Computed values

- isolated slab with 8 metal-atom layers built from bulk P21/c HfO₂ in the (1̄01) orientation, adsorbate density 5 H₂O/35 Å² on each face: r²SCAN+rVV10 (remark: not checked against measurements; some molecules are loosely bound and turn easily; sensitive to the arrangement of H) avg. cation Bader charge, cation layer no. 1 from higher-vacuum-level surface 2.65 e, avg. cation Bader charge, cation layer no. 2 from higher-vacuum-level surface 2.65 e, avg. cation Bader charge, cation layer no. 3 from higher-vacuum-level surface 2.65 e, avg. cation Bader charge, cation layer no. 4 from higher-vacuum-level surface 2.65 e, avg. cation Bader charge, cation layer no. 5 from higher-vacuum-level surface 2.65 e, avg. cation Bader charge, cation layer no. 6 from higher-vacuum-level surface 2.65 e
- free-standing Hf₀.₅Zr₀.₅O₂ slab (parent phase: antipolar orthorhombic Pbca, orientation: (001), cation layers: 6), Miller indices referred to a 10.0 × 5.2 × 5.1 Å cell, alternating Hf and Zr planes, 5 H₂O adsorbed per 53 Å² cell on each surface: r²SCAN+rVV10 (remark: not checked against measurements) mean QTAIM charge of the cations in cation plane 1 from the surface (top and bottom averaged) 2.69 e, mean QTAIM charge of the cations in cation plane 2 from the surface (top and bottom averaged) 2.67 e, mean QTAIM charge of the cations in cation plane 3 from the surface (top and bottom averaged) 2.67 e
- free-standing (100) slab of polar orthorhombic (Pca21) ZrO₂ with 6 cation layers, unpassivated film, in-plane lattice biaxially strained by +1.5%, c is the polar axis: r²SCAN+rVV10 (remark: not checked against measurements; it may have no barrier to the lower form; only metastable) mean QTAIM charge of the cations in cation plane 1 from the surface (top and bottom averaged) 2.61 e, mean QTAIM charge of the cations in cation plane 2 from the surface (top and bottom averaged) 2.68 e, mean QTAIM charge of the cations in cation plane 3 from the surface (top and bottom averaged) 2.68 e